[r2SCAN] Ca3Al2Ge4 [C2/m], (010) surface, 6.1 Å film: WF = 3.8 eV